Computed values

compound  space group  case  theory  remark  magnetization M [μ_B/atom]
MnZnGeO4  Pnma, orthorhombic  -  PBE+U  -  0.00
MoMnB8  P2/m, monoclinic  -  LDA  -  0.05
Ba3LaCr2O8  Amm2, orthorhombic  -  r2SCAN  -  0.07
NbMo2ReS8  P3m1  -  PBE+D3(BJ)  doubtful  0.04
Cr3Fe3Sn2  P-6m2  -2% uniaxial strain along [0001]  vdW-DF-cx  -  0.86
YScMn2O6  P-3m1  -  PBEsol  -  0.78
Fe5CdO8  F-43m, cubic  -  rSCAN  -  1.00
MnP-type FeAs  Pnma  +2.4% biaxial strain in the (010) plane  LDA  -  0.00